Calculated properties

Within HSE06-D3(BJ)//r2SCAN+rVV10 with a CCSD(T) cluster correction, the etch step (*O)3Si(OSi(CH3)3) + HCl(g) → (*O)3SiCl + Si(CH3)3(OH)(g) (HCl replacing OSi(CH3)3) on silylated a-SiO$_{2}$ (OSiMe3: 2.1 nm⁻², OH: 2.1 nm⁻²) (at the Si that starts bonded to O at 1.59, O at 1.61, O at 1.65 and O at 1.65 Å, whose 1.59 Å bond breaks, 1.45 nm² cell) (remark: not checked against measurements; one patch of a glass that a learned potential made; one site of one small amorphous model) is found to have a reactant adsorption energy (negative if bound) of -0.39 eV, an overall reaction energy (isolated reactants to isolated products) of 0.75 eV, a reaction energy from separated reactants to adsorbed products of 0.27 eV and a desorption energy of the gas-phase product of 0.48 eV.